DFT results

Calculations on P-3m1 TiSe2(0001) on P6/mmm YSi2(10-11) with r²SCAN+rVV10 yield an interface separation energy of 0.665 J/m², a shortest nearest-neighbour distance across the interface of 2.51 angstrom and a junction contact potential of 1.38 eV.
Calculations on GaN/In0.1875Al0.3125Ga0.5N on GaN(10−10) with HSE06 with spin–orbit coupling yield a CBO (In0.1875Al0.3125Ga0.5N − GaN) of -0.155 eV, a calculated energy gap of GaN of 3.22 eV and a calculated energy gap of In0.1875Al0.3125Ga0.5N of 3.18 eV.
Calculations on P-6m2 NbN(10-10) on P21/m TiS3(001) with r²SCAN+rVV10 yield a shortest nearest-neighbour distance across the interface of 3.18 angstrom and an interface dipole Δ of 0.249 eV.
Calculations on fcc Au (100)/tetragonal BaHfN2 (001) with r²SCAN+rVV10 (remark: this method failed a lab check: work of separation) yield an interface separation energy of 0.995 J/m².
With r²SCAN+rVV10 with HSE06 band edges, we obtain for Pnma PtGe(001) on R-3m KLaO2(10-14) (remark: this method failed a lab check: a barrier's change between two metals on one substrate) a φBn of 2.33 eV and a φBp of 2.80 eV.
With DFT (r2SCAN), we obtain for Hf3Ga on amorphous HfO2 (remark: a learned potential made the glass; this method failed a lab check: effective work function on HfO₂) a metal gate effective work function of 3.61 eV.
With r²SCAN+rVV10, we obtain for hexagonal TaB2 (0001)/orthorhombic LaGaO3 (110) a shortest nearest-neighbour distance across the interface of 1.92 angstrom and an interface dipole Δ of 1.45 eV.
Calculations on Cmcm YSi(001) on F-43m BeSe(110) with r²SCAN+rVV10 (remark: this method failed a lab check: work of separation) yield an interface separation energy of 1.07 J/m².
With DFT (r2SCAN), we obtain for N2 Sc1 Ta1 in P6_3/mmc, no. 194 a r2SCAN work of adhesion to Cu(111) of 1.53 J/m², a specific interfacial energy in contact with copper (111) using the r2SCAN functional of 2.46 J/m² and an adhesion-to-cohesion ratio for contact with copper (111) at the r²SCAN level of 0.49.
With r²SCAN+rVV10 with HSE06 band edges, we obtain for the tetragonal MnIr (112)/cubic SrTiO3 (110) interface (remark: this method failed a lab check: a barrier's change between two metals on one substrate) a φBn of 0.404 eV and a φBp of 2.93 eV.
With r²SCAN with HSE06 band edges, we obtain for CoSb on amorphous HfSiO4 (remark: a learned potential made the glass; doubtful) a φBp of 4.11 eV.
Calculations on the orthorhombic Pd7Se4 (100)/orthorhombic AlGaN2 (100) [wurtzite (11-20)] interface with r²SCAN+rVV10 with HSE06 band edges (remark: this method failed a lab check: a barrier's change between two metals on one substrate) yield a φBn of 2.37 eV and a φBp of 2.02 eV.
Calculations on Cu2 Si2 Y1 in I4/mmm, no. 139 with DFT (r2SCAN) yield an E_form of -0.63 eV atom⁻¹.
With r²SCAN+rVV10 with HSE06 band edges, we obtain for cubic RuS2 (100) deposited on orthorhombic Sr3Sn2O7 (100) a VBO (RuS2 − Sr3Sn2O7) of 1.32 eV and a CBO (RuS2 − Sr3Sn2O7) of -1.06 eV.
With r²SCAN+rVV10, we obtain for β-BaO2H2 (001)/hexagonal PbI2 (0001) [4H polytype], lattice match 2 an interface separation energy of 0.202 J/m², a shortest nearest-neighbour distance across the interface of 3.25 angstrom and an interface dipole Δ of -0.220 eV.
Calculations on P21/c ZnAs2(100) on Pm-3m SrTiO3(100) with r²SCAN+rVV10 yield an interface separation energy of 0.667 J/m², a shortest nearest-neighbour distance across the interface of 2.02 angstrom and an interface dipole Δ of 0.324 eV.